Simulation summary

When defect complex of C_O and H near the interface of amorphous HfO₂ on amorphous In₃GaZn₂O₈ (6.4 Å into the amorphous In3GaZn2O8 from interface 2) is calculated with hybrid DFT (HSE06) (remark: one site in one model; shallow levels aren't counted; the passivant doesn't stay bonded at the defect; includes a wider rearrangement of the stack), the lowest-formation-energy charge state across the whole amorphous In₃GaZn₂O₈ band gap is 7 e.